compound, space group, functional, remark, net moment [μB per atom]
LiBe₄BN₄, "R-3m, rhombohedral", r²SCAN, -, 0.00
Nb₇S₉, "R3, rhombohedral", r2SCAN+rVV10, the magnetic order is undecided, 0.00
MgMo2O7, R-3, r²SCAN, -, 0.00
SbB₂CO₆, "P-1, triclinic", r2SCAN+rVV10, -, 0.00